Calculated properties

compound, theory, local spin moment on Re [μ_B]
cubic pyrochlore Re2Cd2O7, optB86b-vdW, 0.00